DFT results

[TM] W5S7Se3 [Cm], free-standing 2D crystal, 2 monolayers (remark: doubtful): ionization potential = 5.07 eV
[TASK] BaLaNO [Pca2_1], (1 0 0) surface plane, 11.1 Å thin film: ionization potential = 1.34 eV
[SCAN+rVV10] low cristobalite (silicon(IV) oxide), (0 0 1) surface plane, 12.3 Å thin film: ionization potential = 8.35 eV [experimental value: SiO2 (amorphous): ionisation energy = 9.4 eV]
[LAK] LiAlSe2 (lithium aluminum diselenide) [I-42d], (1 1 0) surface plane, 4.1 Å thin film: ionization potential = 6.55 eV